Calculated properties

PET-OMAD-S (machine-learned potential) run on body-centered tetragonal indium metal(001), 4.5 Å thick film (remark: doubtful) finished: surface energy γ = 0.5 J/m^2; vs measured: In (I4/mmm): mean surface energy = 0.63 J/m² (generally measured just below melting point)
PBE+D3(BJ) run on rhombohedral elemental antimony(101̄1) in R3̄m, no. 166, 7.2 Å thick film finished: surface energy γ = 0.5 J/m^2
rev-vdW-DF2 run on rhombohedral TaNb₂N₃(101̄0) in R32, no. 155, 5.9 Å thick film (remark: doubtful: it includes the strain energy of another functional's geometry) finished: surface energy γ = 3.3 J/m^2
WC run on cubic disilver oxide(111) in Pn3̄m, no. 224, 5.4 Å thick film (remark: doubtful: it includes the strain energy of another functional's geometry) finished: surface energy γ = 0.7 J/m^2
DFT (PBEsol) run on GeNiSi in F-43m, (110) surface, 4.0 Å film (remark: doubtful: it includes the strain energy of another functional's geometry) finished: surface energy γ = 1.2 J/m^2
DFT (PBEsol) run on L12 TiCo3 in Pm-3m, (111) surface, 4.1 Å film finished: surface energy γ = 2.6 J/m^2
WC run on trigonal Mg₂ZnO₃(101̄0) in P3̄m1, no. 164, 5.1 Å thick film (remark: doubtful: it includes the strain energy of another functional's geometry) finished: surface energy γ = 1.8 J/m^2
DFT (PBE) run on orthorhombic HfZr₂CN₂(010) in Imm2, no. 44, 9.2 Å thick film finished: surface energy γ = 1.4 J/m^2
PBE+D3(BJ) run on trigonal Cd₂PI(112̄0) in P3m1, no. 156, 8.7 Å thick film (remark: doubtful: it includes the strain energy of another functional's geometry) finished: surface energy γ = 0.3 J/m^2
DFT (PBE) run on trigonal HfZrNbN₃(112̄0) in P3m1, no. 156, 6.4 Å thick film finished: surface energy γ = 2.4 J/m^2
PET-OMat-S (machine-learned potential) run on monoclinic PtNiCu₂(010) in Cm, no. 8, 5.3 Å thick film finished: surface energy γ = 1.9 J/m^2
PET-OMAD-S (machine-learned potential) run on rhombohedral HfTiC(112̄0) in R3m, no. 160, 4.8 Å thick film finished: surface energy γ = 2.7 J/m^2